First-principles data

gaseous WCl5(AsH3), name: (arsine)pentachlorotungsten
functional: ωB97M-V//ωB97X-D3(BJ)
ΔE_relax (cation, neutral geometry → cation geometry): -0.24 eV
energy change of the anion on relaxation from the neutral geometry: -0.32 eV

second transition state in the aqueous cleavage of the Si-N bond of SiH2(NH2)-NHSiH3 (a cluster model of hydrogen-rich nitride or polysilazane) by H3PO4, 3 further explicit waters, etchant at 1 mol/L, associative path; at this point: 2 H transfers
functional: B3LYP-D4/C-PCM
d(Si–N) for the bond to the leaving group: 1.804 angstrom
absolute value of the imaginary frequency: 881 cm⁻¹

Ru(C2H5)Cl(CO)3* → Ru(C2H4)Cl(CO)3* + H* on the Al-terminated RuAl(100) surface
functional: rev-vdW-DF2
length of the breaking C-H bond in the transition state: 1.58 angstrom
TS imaginary mode frequency with a frozen slab (absolute value): 1405 cm⁻¹
Q_ads^TS (Bader, net): -2.35 e
ZPE correction to the forward barrier: -0.20 eV

three-Hf-backed O dangling-bond trap near the amorphous HfO2/single-layer MoS2 interface, at a depth of 2.0 Å in amorphous HfO2 from interface 1
functional: HSE06+D3(BJ)
remark: one site in one model; the glass itself may hold the carrier; the carrier is trapped on other atoms nearby; this method missed its lab check
energy separation from the monolayer MoS2 VBM up to the (0/-1) transition level: 0.31 eV
transition level below conduction band of monolayer MoS2 (0/-1): 1.81 eV
(0/-1) charge transition level above the VBM of amorphous HfO2: 1.14 eV
E_CBM(a-HfO2) − ε(0/-1): 4.42 eV

gas-phase dissociative ionization e⁻ + TiCp → Ti + Cp⁺ + 2 e⁻
functional: CCSD(T)//ωB97X-D3(BJ)
remark: not checked against measurements; a ground state's spin is unsure
thermochemical threshold at 0 K: 11.99 eV

amorphous SiO2 surface bearing 4.1 OH groups per nm², TaCl5 adsorbed on a full inhibitor layer of (dimethylamino)trimethylsilane (bound by SiMe3(NMe2) + H* → SiC3H9* + C2H7N; 2.8 per nm²), less one molecule per cell,, A = 1.45 nm² per cell
functional: r2SCAN+rVV10
remark: one patch of a glass that a learned potential made; the slab has a lower form
minimum Cl(molecule)–H(surface) distance: 2.54 angstrom
minimum Ta(molecule)–O(surface) distance: 2.23 angstrom
Δz of the precursor's Ta from the undisturbed layer's top heavy atom, positive above it: -0.4 angstrom
Bader charge of the adsorbate: -0.07 e

AlClF* → AlF* + Cl* on the Al-terminated Al3Ta(110) surface
functional: RPBE//rev-vdW-DF2
remark: this method puts whole depositions too far uphill
ΔE_rxn (species adsorbed separately): 0.45 eV

the gas-phase dissociative ionization e⁻ + Mo(CO)2(NO) → Mo(CO)2 + NO⁺ + 2 e⁻
functional: r2SCAN-D4//ωB97X-D3(BJ)
remark: not checked against measurements; a ground state's spin is unsure
thermochemical threshold at 0 K: 12.76 eV

NZr (space group Fm-3m, #225), F hopping between interstitial positions, P_HF = P_H2 = 1 bar, hypothetical dilute solution with compound formation suppressed
functional: RPBE + harmonic transition-state theory on rescaled r2SCAN geometries and vibrations
remark: not checked against measurements
base-10 logarithm of the permeability in atoms per meter per second at 100 °C: -45.9
base-10 logarithm of the permeability in atoms per meter per second at 400 °C: -17.6
base-10 logarithm of the permeability in atoms per meter per second at 800 °C: -4.4

the reaction Co(acac)3* → Co(CH3C(O)CHC(CH2)O)(acac)2* + H* on Si-terminated CoSi2(111), acac: acetylacetonate
functional: harmonic transition-state theory on optB88-vdW//rev-vdW-DF2
remark: the same calculation in rev-vdW-DF2 missed its lab check on barriers
base-10 logarithm of the forward reaction rate constant in s⁻¹ at 200 °C: 3.3
base-10 logarithm of the forward reaction rate constant in s⁻¹ at 300 °C: 5.0
base-10 logarithm of the forward reaction rate constant in s⁻¹ at 400 °C: 6.2
log₁₀(k_−1/s⁻¹), reverse step, per site with θ = 1 for each reacting adsorbate, T = 300 °C: -4.0
log10 of the reactive sticking coefficient at 300 °C: -6.8

the reaction cyclo[CCHCHCHCHCH]* → CHCHCHCHCCH* on Mo(111)
functional: RPBE//rev-vdW-DF2
remark: not checked against measurements
ΔE_rxn (species adsorbed separately): -0.40 eV

product complex of the gas-phase reaction Al(CH3CH(CH3)O)(CH3)2 + SiH3OH → Al(OSiH3)(CH3)2 + CH3CH(CH3)OH, singlet; second reactant: a molecular model of a lone silanol, in its smallest model; surface modeled: silica
functional: ωB97M-V//ωB97X-D3(BJ)
remark: not checked against measurements
relative enthalpy at 298 K (vs. separated reactants): -118.7 kJ mol⁻¹

diamond cubic Si (space group Fd-3m, #227), Zn on a lattice site, neutral charge state, spin magnetic moment 2 μB
functional: r²SCAN
remark: rough, as its electronic state depends on the k-points
distance of the zinc atom from its nominal lattice position: 0.06 angstrom

the Si vacancy on Si-terminated B20 RhSi(110), ideal cut, lowest-energy termination
functional: RPBE
remark: the same calculation in r2SCAN missed its lab check on pure metals' adatoms; a lower path may exist
energy barrier to migration at right angles to [001]: 1.92 eV
Q⊥ (E_f + Em) for diffusion perpendicular to [001], stoichiometric crystal at 300 °C: 2.46 eV

amorphous indium-gallium oxide (1:1 In:Ga), O atom (bonded to 1 In and 2 Ga; to 2 In and 2 Ga without the defect; 2.99 Å from the defect) at interstitial H (charge -1; as a hydroxyl; nearest metals Ga at 2.4 Å, Ga at 2.5 Å, Ga at 2.5 Å, Ga at 2.8 Å and In at 2.9 Å)
functional: HSE06 on r2SCAN geometries
remark: such values missed their lab check; a learned potential made the glass; it may ionize in a larger cell; metals trap two of the electrons, and in HSE06 such forms are almost never as stable as charge +1; includes a lasting rearrangement of the glass
¹⁷O quadrupolar coupling constant C_Q: 4.81 MHz

the reaction Al(C2H5)I* → AlI* + C2H5* on Al-terminated Al3Ti(110)
functional: optB88-vdW//rev-vdW-DF2
remark: this method puts whole depositions too far uphill
ΔE_rxn (species adsorbed separately): 0.46 eV